{"compound": "RuAgCu2", "system": "(11-20) film, with a thickness of about 8 Å", "method": "hybrid DFT (HSE06)", "magnetic moment per atom [μ_B/atom]": 0.4}
{"compound": "Fe3Ni", "space_group": "Immm", "method": "mBEEF", "magnetic moment per atom [μ_B/atom]": 2.3}
{"compound": "FeIr5In4", "space_group": "P4/mmm", "system": "(101) surface, 11.9 Å film", "method": "DFT (PBEsol)", "magnetic moment per atom [μ_B/atom]": 0.3}
{"compound": "CoNi4Cu5", "space_group": "C2/m", "system": "(100) surface, 12.4 Å film", "method": "HISS", "magnetic moment per atom [μ_B/atom]": 0.5}
{"compound": "MnFeB3", "space_group": "Cmcm", "system": "(001) facet, film thickness 8.8 Å", "method": "DFT (PBEsol)", "magnetic moment per atom [μ_B/atom]": 0.6}
{"compound": "HfTa2Mn3", "space_group": "P4/mmm", "system": "(110) facet, film thickness 6.5 Å", "method": "r2SCAN+rVV10", "magnetic moment per atom [μ_B/atom]": 0.8}
{"compound": "GdF3", "space_group": "Pnma", "system": "(100) surface, 9.8 Å film", "method": "DFT (PBEsol)", "magnetic moment per atom [μ_B/atom]": 1.8}
{"compound": "Ca3Co4Ga2", "space_group": "C2/m", "method": "DFT (r2SCAN)", "magnetic moment per atom [μ_B/atom]": 0.5}
{"compound": "VO2", "space_group": "Cmcm", "system": "(110) facet, film thickness 9.3 Å", "method": "WC", "magnetic moment per atom [μ_B/atom]": 0.3}
{"compound": "NbCo2", "space_group": "P63/mmc", "system": "(10-10) facet, film thickness 12.2 Å", "method": "hybrid DFT (HSE06)", "magnetic moment per atom [μ_B/atom]": 1.4}
{"compound": "Co8N", "space_group": "Fm-3m", "system": "(111) facet, film thickness 4.1 Å", "method": "DFT (PBEsol)", "magnetic moment per atom [μ_B/atom]": 1.3}
{"compound": "PrPdGa", "space_group": "Pnma", "system": "(010) facet, film thickness 4.5 Å", "method": "DFT (PBEsol)", "magnetic moment per atom [μ_B/atom]": 0.8}
{"compound": "Fe5CoPt4", "space_group": "Pmmm", "system": "(110) surface, 4.3 Å film", "method": "DFT (r2SCAN)", "magnetic moment per atom [μ_B/atom]": 2.0}
{"compound": "Fe5Ga", "space_group": "Cmmm", "system": "(100) facet, film thickness 5.9 Å", "method": "HSE12", "magnetic moment per atom [μ_B/atom]": 2.5}
{"compound": "Sr2FeTaO6", "space_group": "P21/c", "method": "DFT (PBEsol)", "remark": "not the ground state", "magnetic moment per atom [μ_B/atom]": 0.5}
{"compound": "MnPdTe4", "space_group": "C2/m", "method": "hybrid DFT (HSE06)", "magnetic moment per atom [μ_B/atom]": 0.6}
{"compound": "Fe4CoNi3Pt4", "space_group": "Imm2", "method": "DFT (PBEsol)", "magnetic moment per atom [μ_B/atom]": 1.4}
{"compound": "NbNiSi2", "space_group": "P4/nmm", "method": "DFT (PBEsol)", "magnetic moment per atom [μ_B/atom]": 0.0}
{"compound": "CoAu5", "space_group": "P4/mmm", "system": "(101) facet, film thickness 11.1 Å", "method": "DFT (r2SCAN)", "magnetic moment per atom [μ_B/atom]": 0.3}
{"compound": "CoI2O6", "space_group": "P21", "method": "r2SCAN+rVV10", "magnetic moment per atom [μ_B/atom]": 0.3}
{"compound": "Rb2OsF6", "space_group": "Fm-3m", "method": "r2SCAN+D3(BJ)-ATM", "magnetic moment per atom [μ_B/atom]": 0.2}
{"compound": "LiCrSe2", "space_group": "P-3m1", "system": "(11-20) facet, film thickness 10.9 Å", "method": "LDA+U", "magnetic moment per atom [μ_B/atom]": 0.7}
{"compound": "ScU3Co6Ge2", "space_group": "P3m1", "method": "PBEsol+SOC", "magnetic moment per atom [μ_B/atom]": 0.1}
{"compound": "CrPd8", "space_group": "I4/mmm", "system": "(110) facet, film thickness 11.6 Å", "method": "HSE03", "remark": "not the ground state", "magnetic moment per atom [μ_B/atom]": 0.2}